Computed values

formula	symmetry	method	elastic shear modulus [GPa]	Young modulus [GPa]
AgCuIn2Te2Se2	#5	r2SCAN+rVV10	17	46
BaY2F8	#12	r2SCAN+rVV10	39	104
Ti3Te2	#139	r2SCAN+D4	30	74
MnNi6Al	#123	r2SCAN	98	251
HgZn2Te2S	Cmc21	r2SCAN+rVV10	22	59
GdThTe6	#38	r2SCAN+rVV10	24	61
4H-SrMnO3	#194	r2SCAN+U+rVV10	84	212
FeCo3Ge	#166	r2SCAN	97	252
V2RuOs	#225	r2SCAN	119	312
Fe2(C2O4)(HPO4)2·2H2O	P-1	r2SCAN+rVV10	23	58
Zr2V2C3	#12	r2SCAN	135	332
Li3BS3	#62	r2SCAN	13	34